Calculated properties

| formula | symmetry | theory | net magnetic moment [μB per atom] |
|---|---|---|---|
| Cs₄Hg₂Pb₉ | I4mm, #107 | r2SCAN | 0.00 |
| BaHgPb | P6₃mc, #186 | r2SCAN | 0.00 |
| CsHgCl₃ | P6₃/mmc, #194 | r2SCAN | 0.00 |
| LiAlGeO₄ | I4̄, #82 | r2SCAN | 0.00 |